First-principles data

Sr2Pt3NiAl4 [C222], La substituting for Sr, 1 in 6 / r2SCAN / unit-cell edge length a: 6.157 Å / lattice parameter b: 6.187 Å / cell length c: 10.12 Å / ⟨d⟩ from the doped site to its 17 NNs: 3.346 Å / per-atom volume change ΔV/V$_0$: -0.192 %
tetragonal ScZr$_4$Ru$_5$ [P4/mmm] / r2SCAN / unit-cell edge length a: 3.251 Å / cell length c: 16.23 Å / density: 8.857 g cm⁻³ / ⟨d$_{NN}$⟩: 2.791 Å / smallest interatomic separation: 2.762 Å